DFT results

Formula  Space group  Theory  Mean net atomic charge of Mg from Bader analysis [e]  Mean net atomic charge of Ni from Bader analysis [e]  Mean net atomic charge of Ga from Bader analysis [e]
MgNi₂Ga₂  P-3m1  r²SCAN  1.57  -0.85  0.06